Computed values

Substitutional niobium on the gallium site (Nb_Ga) in β-gallium oxide (in its lowest form at each charge) was studied in DD-r2SCAN (remark: the supercell may bias an open shell's anisotropy; not checked against measurements), where its slope of the formation energy with tensile biaxial strain in the (001) plane (charge +1, Fermi level at the valence band top) equals -115 meV/% and its slope of the formation energy with tensile strain under uniaxial stress along [100] (charge +1, Fermi level at the valence band top) equals -3 meV/%.
Within rev-vdW-DF2, the bond scission of adsorbed CH3CH(CH3)N that gives CH3C(CH3)N* and H* on copper (111) (remark: not checked against measurements) is found to have a reaction energy (each species adsorbed separately) of -0.02 eV.
Within PBEsol on HSE06 geometries, a zirconium–vacancy defect pair (Zr_Si–V_O) in α-quartz silica (P3_221) (charge +1, spin 1/2, about C1 symmetry, nucleus: O with 2 Si at 1.59 to 1.65 Å, 1.59 Å from the atom with the most spin) (remark: this charge is never the stable one) is found to have an isotropic ¹⁷O hyperfine coupling a of -57.8 MHz, an axial ¹⁷O hyperfine coupling b (A∥ = a + 2b) of -12.0 MHz, a quadrupole coupling eQVzz/h of ¹⁷O of -4.90 MHz and a net spin on the atom (in its Voronoi cell) of 0.079 electrons.
An H atom (of a hydroxyl; nearest O at 0.970 and 2.37 Å; its O has Zn at 2.03 Å (which has 5 O), Zn at 2.07 Å (4 O), In at 2.48 Å (6 O)) at interstitial H (charge -1; as a hydroxyl; nearest metals Zn at 2.4 Å, Zn at 2.5 Å, Zn at 2.6 Å, In at 2.8 Å and Zn at 3.1 Å) in a-In–Ga–Zn–O with cation ratio In:Ga:Zn = 1:1:2 was studied in r2SCAN (remark: such values missed their lab check, which had only other elements; a learned potential made the glass; it may ionize in a larger cell; metals trap two of the electrons, and in HSE06 such forms are almost never as stable as charge +1), where its quadrupole coupling C_Q of ²H equals 0.289 MHz and its field-gradient asymmetry η equals 0.05.
the gas-phase reaction Ta((CH3)3CN)(N(CH3)2)3 → TaH((CH3)3CN)(N(CH3)2)2 + CH3NCH2 was studied in r2SCAN+rVV10//PBE0-D3(BJ) (remark: the same calculation in ωB97M-V missed its lab check on main-group barriers; the saddle lies below the separated products), where its activation enthalpy at 298 K (one step) equals 180.8 kJ/mol.
polar orthorhombic (Pca21) HfO2 with Al on 6.25% of the cation sites and compensating vacancies on 1.56% of the O sites ((111) film at 0% biaxial strain, one quasi-random Hf30Al2O63 cell, uniform polarization reversal with oxygen crossing the cation planes, through Pbcm) was studied in PBEsol (remark: not checked against measurements), where its switching barrier equals 156.2 meV per formula unit, its energy of the reversed state relative to the start, with the dopants left in place equals 12.2 meV per formula unit and its spontaneous polarization (half the charge switched along c) equals 71.4 μC/cm².
Within CCSD(T)//PBE0-D3(BJ), the gas-phase reaction Al(CH3CH(CH2)CH3)2(acac) → Al(CH3C(O)CHC(CH2)O)(CH3CH(CH2)CH3) + CH3CH(CH3)CH3 (acac: acetylacetonate) (remark: the same calculation in ωB97M-V missed its lab check on main-group barriers) is found to have an activation enthalpy at 298 K (one step) of 220.1 kJ/mol.
the first transition state in the aqueous cleavage of the Hf-O bond of Hf(OH)3-OY(OH)2(H2O) (a cluster model of doped or mixed HfO2) by HF (3 further explicit waters, etchant at 1 mol/L, a path on which the metal first binds the new group; at this point: Hf-F forms) was studied in ωB97M-V/SMD//B3LYP-D4, where its Hf-O Wiberg bond order (bond to the leaving group) equals 0.52, its intrinsic atomic orbital charge on the central Hf equals 1.76 e, its intrinsic atomic orbital charge on the leaving O equals -0.82 e and its Hf-F Wiberg bond order (forming bond) equals 0.08.
Within LAK on r2SCAN geometries, an O atom (bonded to 2 In, 1 Ga and 1 Zn at 1.92 to 2.27 Å) in a-In–Ga–Zn–O with cation ratio In:Ga:Zn = 2:1:1 (defect-free, quenched sample 1) (remark: such values missed their lab check; a learned potential made the glass) is found to have a quadrupole coupling C_Q of ¹⁷O of -2.69 MHz.
Within HSE06 ΔSCF on r2SCAN+rVV10 geometries, an N atom (bonded to 2 C and Si, and to Al of the surface; one of 2 alike) of intact adsorbed SiH(NMe2)3 on clean α-Al2O3(0001) (coverage 0.73 per nm²) (remark: its lab check passed, but had no case like this) is found to have a core-level N 1s binding energy (from the vacuum level of the adsorbate-free surface, calibrated to one measured line) of 405.49 eV.
Within r2SCAN, a Ga atom (bonded to 4 O; 3.80 Å from the defect) at an O vacancy holding one H (charge +1; as H on metal; the missing O was bonded to 3 Ga; nearest metals Ga at 1.9 Å, Ga at 2.1 Å, Ga at 2.3 Å, In at 3.0 Å and Ga at 3.4 Å) in amorphous In-Ga oxide (In:Ga = 1:5) (remark: such values missed their lab check; a learned potential made the glass) is found to have a quadrupole coupling C_Q of ⁷¹Ga of -21.9 MHz and a field-gradient asymmetry η of 0.49.
Within LAK on r2SCAN geometries, the 28 In atoms in amorphous In-Ga-Zn oxide (In:Ga:Zn = 2:2:1) (defect-free, quenched sample 5) (remark: such values missed their lab check, which had only other elements; a learned potential made the glass) is found to have a mean size of the quadrupole coupling C_Q of ¹¹⁵In (over all) of 189 MHz, a mean size of the quadrupole coupling C_Q of ¹¹⁵In (over the 16 bonded to 5 O) of 208 MHz and a mean size of the quadrupole coupling C_Q of ¹¹⁵In (over the 12 bonded to 6 O) of 162 MHz.